Computed values

formula & case & functional & remark & film thickness from the topmost atom of the uncoated substrate to the topmost atom of the monolayer, ignoring hydrogen [Å] \\
\hline
pristine (110) facet of Ta & ordered monolayer of the phosphonic acid C11H25O4P (R-PO(OH)2 → RPO3H* + ½ H2, R = 11-hydroxyundecyl), Γ = 3.72 molecules nm⁻², 2/cell & rev-vdW-DF2 & this kind of calculation missed its lab check & 13.0 \\
bare tetragonal SrTiO3(001), SrO-ended & ordered monolayer of the sulfonic acid C4H10O3S (R-SO3H → RSO3* + H*, R = butyl, H* on a surface anion), 4.95 molecules per nm², 3 per cell & rev-vdW-DF2 & this kind of calculation missed its lab check & 7.7 \\
bare MgO(100) & ordered monolayer of the amine C6H7N (R-NH2 → RNH2*, R = phenyl), 3.25 molecules per nm², 2 per cell & rev-vdW-DF2 & this kind of calculation missed its lab check & 4.8 \\
bare hexagonal La2O3(0001) & ordered monolayer of the phosphonic acid C12H27O3P (R-PO(OH)2 → RPO3H* + H*, R = dodecyl, H* on a surface anion), 3.74 molecules per nm², 2 per cell & rev-vdW-DF2 & this kind of calculation missed its lab check; protons moved, so the layer isn't quite the equation's product; includes a rearrangement of the surface & 12.7 \\
β-Si3N4(0001) with 6.0 OH and 6.0 NH per nm² & ordered monolayer of the silanetriol C11H24O3Si (O-H* + R-Si(OH)3 → O-Si(OH)2R* + H2O, R = undec-10-enyl), 4 molecules per nm², 2 per cell & rev-vdW-DF2 & this kind of calculation missed its lab check; the silanes aren't cross-linked & 14.3 \\
pristine (100) facet of Cu & ordered monolayer of the carboxylic acid C12H22O2 (R-COOH → RCOO* + ½ H2, R = undec-10-enyl), Γ = 3.94 molecules nm⁻², 1/cell & rev-vdW-DF2 & this kind of calculation missed its lab check & 11.4 \\
pristine (111) facet of Al & ordered monolayer of the phosphonic acid C10H6F17O3P (R-PO(OH)2 → RPO3H* + ½ H2, R = 1H,1H,2H,2H-perfluorodecyl), Γ = 3.63 molecules nm⁻², 1/cell & rev-vdW-DF2 & this kind of calculation missed its lab check & 15.4 \\
pristine NiAl(110) & ordered monolayer of the thiol C11H22S (R-SH → RS* + ½ H2, R = undec-10-enyl), Γ = 4.33 molecules nm⁻², 1/cell & rev-vdW-DF2 & this kind of calculation missed its lab check & 11.7 \\